Simulation summary

| Crystal | Space group | System | Theory | Remark | Surface energy per unit area [J/m2] |
|---|---|---|---|---|---|
| CdBa2B2O6(100) | #12 | d_slab = 8.5 Å | r²SCAN | - | 0.80 |
| AlGa2PAs2(010) | #44 | d_slab = 11.9 Å | PET-OMat-S (machine-learned potential) | - | 0.56 |
| InTi2N MAX phase(10-10) | - | d_slab = 7.9 Å | r2SCAN+SOC | doubtful: it includes the strain energy of another functional's geometry | 2.30 |
| Sc3AuGa2 | P4/mmm | (110) surface, 4.8 Å film | PBEsol | - | 1.35 |
| ZrCuP2(100) | #129 | d_slab = 8.9 Å | r²SCAN | - | 1.47 |
| Zn2V3N(001) | #213 | d_slab = 9.7 Å | r2SCAN+rVV10 | - | 3.19 |
| Ga2ZnBa8(110) | #12 | d_slab = 11.0 Å | PBEsol | - | 0.48 |
| Al2CS | I-42d | (110) surface, 8.9 Å film | r²SCAN | - | 1.65 |
| Zn3AuIr2(110) | #123 | d_slab = 8.7 Å | PET-MAD-S 1.6 (machine-learned potential) | - | 1.56 |
| BiPdCuSe3(001) | #19 | d_slab = 13.3 Å | rMS-RPBEl | doubtful: it includes the strain energy of another functional's geometry | 0.10 |
| NiMn3(100) | #139 | d_slab = 3.5 Å | MEAM (force field) | - | 1.68 |
| Al2CuAgS4(100) | #121 | d_slab = 8.0 Å | r²SCAN | - | 1.25 |
| CuFrO(100) | #63 | d_slab = 15.2 Å | PBEsol | - | 0.21 |
| CdSiP2 | I-42d | (110) surface, 10.0 Å film | r2SCAN+D4 | doubtful: it includes the strain energy of another functional's geometry | 0.93 |
| InAgPtSc(110) | #216 | d_slab = 4.7 Å | PET-MAD-S 1.6 (machine-learned potential) | - | 1.07 |
| Ga3InLa4(11-20) | #166 | d_slab = 10.6 Å | HSE06 | doubtful: it includes the strain energy of another functional's geometry | 0.88 |
| In5Nb2(100) | #127 | d_slab = 10.0 Å | HSE06 | doubtful: it includes the strain energy of another functional's geometry | 1.42 |
| AgAuSc(100) | #129 | d_slab = 8.8 Å | WC | doubtful: it includes the strain energy of another functional's geometry | 1.72 |
| SrHOI(110) | #62 | d_slab = 9.2 Å | vdW-DF-cx | doubtful: it includes the strain energy of another functional's geometry | 0.61 |
| Rb2NaRhCl6 | P-3m1 | (10-10) surface, 12.0 Å film | HSE06 | - | 0.10 |
| Au3Pt(110) | #47 | d_slab = 9.3 Å | HSE06 | doubtful: it includes the strain energy of another functional's geometry | 0.99 |
| VB3(001) | #12 | d_slab = 11.0 Å | PET-OMat-S (machine-learned potential) | - | 3.12 |
| PdTe(11-20) | #160 | d_slab = 16.6 Å | r²SCAN | - | 0.44 |
| InNbZr2(110) | #123 | d_slab = 9.9 Å | r2SCAN+D3(BJ) | - | 2.01 |